DFT results

compound, system, method, remark, result
gaseous BH2(OH2), name: aquadihydridoboron, ωB97X-D3(BJ), the neutral has a lower form, B-H distance (center to ligand) 1.197 Å; B-O distance 1.670 Å; H-B-H angle 125 degrees; H-B-O angle 105 degrees
adlayer of EtCp on Ni/Si-terminated NiSi(010) (axes b < a < c), 1.73 nm² cell, rev-vdW-DF2, -, work function (4.6 per nm²) 3.65 eV; mean Bader charge per adsorbate (4.6 per nm²) -0.78 e
gas-phase reaction Co(EtCp)2 → Co(EtCp)(CH3) + cyclo[C(CH2)CHCHCHCH], -, rev-vdW-DF2//PBE0-D3(BJ), "the same calculation in ωB97M-V missed its lab check on main-group barriers; the saddle lies below the separated products; a ground state's spin is unsure; a bond opens before this saddle, over an unknown barrier; the products need a change of spin", activation enthalpy at 298 K (one step) 232.4 kJ/mol
an N vacancy near the interface of Si4O5N2 on Si(001), "4.1 Å into the amorphous Si4O5N2 from interface 1, at a site bonded to 3 Si", r2SCAN meta-GGA, one site in one model; a metastable level in HSE06; the defect moves or rebonds away from this site; the same calculation in HSE06 missed its lab check, transition level above valence band of Si (0/-1) 0.65 eV